Calculations on ZrSiN2O [P2_1] with LDA+U (remark: doubtful) yield an orientationally averaged effective hole mass (harmonic average) of 2.390 m₀.

Calculations on NaBaHfBiO6 [F-43m] (uniaxial strain ∥ [110]: -0.75%) with r2SCAN meta-GGA (remark: doubtful) yield an orientationally averaged effective hole mass (harmonic average) of 1.433 m₀.